Computed values

With PBE, we obtain for rock-salt YSb (Fm-3m) (on the lattice of YBi) a Poisson's ratio (Voigt–Reuss–Hill average) of 0.226, a longitudinal sound velocity vl (polycrystalline) of 4.002 km/s, a transverse wave speed cT in a polycrystalline solid of 2.382 km/s and a Debye temperature from elastic constants of 248.2 K.
With r2SCAN, we obtain for Mn2YNbO6 (Cc) a largest on-site spin moment of 4.486 Bohr magnetons.